Computed values

Within r²SCAN+rVV10, a neutral B atom on C's site in 2×1 reconstructed (001) surface of 3C-SiC covered with H (1.52 nm² cell) (remark: a carrier lies partly on the slab's underside) is found to have a mean distance from B in the second atomic layer to its bonded host neighbours of 1.98 Å, an average B–host bond length, fourth atomic layer, between dimer rows of 1.96 Å, a d̄(B–host), fourth layer, under-row site of 1.92 Å, an average bond length between a B atom in the sixth atomic layer and its host neighbors of 1.94 Å and a mean length of the B atom's bonds to the host (in the eighth atomic layer) of 1.93 Å.